DFT results

Q: What does PBEsol+SOC give for Ru₇Al (Fm-3m, #225) (remark: doubtful)?
A: The density of states N(E) averaged over approximately EF ± 0.2 eV is 1.159 states/eV per atom.

Task: estimate the LAK result for LaRuC₂ (Cmcm, #63).
Answer: density of states N(E) averaged over approximately EF ± 0.2 eV 0.494 states/eV per atom

Task: estimate the r2SCAN result for TaIr₃Ga₂ (P4/mmm, #123) (at p = 5 GPa).
Answer: density of states N(E) averaged over approximately EF ± 0.2 eV 0.252 states/eV per atom, Voigt–Reuss–Hill shear modulus 128.1 GPa, polycrystalline Young's modulus (Hill) 335.1 GPa, c12 168.4 GPa, c13 219.7 GPa and c33 425.3 GPa

Q: What does AM05 give for Cu₂AuIn₄ (C2/m, #12)?
A: The density of states N(E) averaged over approximately EF ± 0.2 eV is 0.370 states/eV per atom.

Task: estimate the OFR2 result for NbAg₂ (P6/mmm, #191).
Answer: density of states N(E) averaged over approximately EF ± 0.2 eV 0.280 states/eV per atom and avg. Fermi velocity vF 5.583 10⁵ m/s

Task: estimate the r2SCAN result for Co3Pd (P-6m2) (on the lattice of Co3Ni).
Answer: density of states N(E) averaged over approximately EF ± 0.2 eV 0.729 states/eV per atom, avg. Fermi velocity vF 3.803 10⁵ m/s, spin polarization near the Fermi level -64.05 % and largest local spin magnetic moment μ_spin 1.887 μB

Task: estimate the TPSS result for IrPdSi (P4/nmm, #129) (using the IrNiSi cell parameters).
Answer: density of states N(E) averaged over approximately EF ± 0.2 eV 0.569 states/eV per atom

Q: What does PBEsol give for Nb₃SnC (Cmcm, #63)?
A: The density of states N(E) averaged over approximately EF ± 0.2 eV is 0.639 states/eV per atom.

Task: estimate the PBEsol result for Cu₆MgGe (P4/mmm, #123).
Answer: density of states N(E) averaged over approximately EF ± 0.2 eV 0.327 states/eV per atom, Voigt–Reuss–Hill shear modulus 42.18 GPa, polycrystalline Young's modulus (Hill) 114.2 GPa, c11 165.3 GPa, c12 103.1 GPa and c13 122.7 GPa

Task: estimate the r2SCAN result for Ba₂IrN₆ (Fm-3m, #225).
Answer: density of states N(E) averaged over approximately EF ± 0.2 eV 1.231 states/eV per atom

Q: What does TM give for BaSrPt₂Pb₆ (Amm2, #38) (using the BaSrPt₂Sn₆ cell parameters)?
A: The density of states N(E) averaged over approximately EF ± 0.2 eV is 0.380 states/eV per atom.

Task: estimate the PBEsol result for PtCoNi (P3m1, #156).
Answer: density of states N(E) averaged over approximately EF ± 0.2 eV 1.087 states/eV per atom, spin polarization near the Fermi level -65.73 % and largest local spin magnetic moment μ_spin 1.949 μB